Computed values

Q: What does DFT (r2SCAN) give for alpha-quartz germanium oxide [P3₁21] (-2% [0001] uniaxial strain)?
A: The strain energy per atom is 1.906 meV atom⁻¹ and the applied uniaxial stress (σ > 0 for tension) is -2.019 GPa.